First-principles data

Crystal, Method, Remark, Schottky barrier height for electrons [eV], Schottky barrier height for holes [eV]
Ba2OTe (001) with a CuS2 (100) overlayer, r2SCAN+rVV10 with HSE06 band edges, this method failed a lab check: a barrier's change between two metals on one substrate, 2.11, 0.306
"LaGaO3 (001) with a Co2FeAl (110) overlayer, coincidence cell 2", r2SCAN+rVV10 with HSE06 band edges, this method failed a lab check: a barrier's change between two metals on one substrate, 1.72, 3.79
Si2CN4 (100) with an Ir (111) overlayer, r2SCAN+rVV10 with HSE06 band edges, this method failed a lab check: a barrier's change between two metals on one substrate, 3.51, 2.25
NiAs/CdSe (10-10) metal-semiconductor junction, r2SCAN with HSE06 band edges, this method failed a lab check: a barrier's change between two contacts on one III–V crystal; this method failed a lab check: a barrier's change between two nitrides or other such compounds on Si or Ge, 0.252, 1.16
Pm-3m ScPt3(100) on R3m CsGeI3(11-20), r2SCAN+rVV10 with HSE06 band edges, this method failed a lab check: a barrier's change between two metals on one substrate, 1.03, 0.0355
"InF3 (11-20) with a TiAlN2 (001) [rock salt (100)] overlayer, coincidence cell 2", r2SCAN+rVV10 with HSE06 band edges, this method failed a lab check: a barrier's change between two metals on one substrate, 0.201, 6.24
TaN/AlP (001) metal-semiconductor junction, r2SCAN with HSE06 band edges, this method failed a lab check: a barrier's change between two contacts on one III–V crystal; this method failed a lab check: a barrier's change between two nitrides or other such compounds on Si or Ge, 1.06, 1.20
"SrSnO3 (010) with a hexagonal NbN (10-12) overlayer, coincidence cell 2", r2SCAN+rVV10 with HSE06 band edges, this method failed a lab check: a barrier's change between two metals on one substrate, -0.184, 3.76